Simulation summary

compound, space group, method, remark, result
MgHgTe2, Fd-3m, DFT-r2SCAN, doubtful, ΔE relative to the P4/mmm configuration 52.34 meV/atom
SnGeSi₂O₈, "P1, triclinic", DFT-PBEsol, doubtful, directional harmonic mean hole mass ⟨1/mh*⟩⁻¹ 5.182 m_e